DFT results

Task: estimate the DFT-r2SCAN result for YZr5N6 (C2/m).
Answer: density 7.02 g/cm³, energy above competing phases 22 meV/atom, cohesive energy 7.05 eV/atom and states at Fermi level 0.31 per eV per atom

Q: What does DFT-r2SCAN give for TiCa₂O₄ (I4/mmm, no. 139)?
A: The density is 3.68 g/cm³, the energy above competing phases is 43 meV/atom and the cohesive energy is 6.23 eV/atom.

Task: estimate the DFT-r2SCAN result for Al2CTe (I-42d).
Answer: density 4.31 g/cm³, energy above competing phases 106 meV/atom and cohesive energy 4.53 eV/atom

Task: estimate the r2SCAN+rVV10 result for Lu₄Sr₃O₉ (R3̄, no. 148).
Answer: density 7.54 g/cm³, energy above competing phases 88 meV/atom and cohesive energy 6.65 eV/atom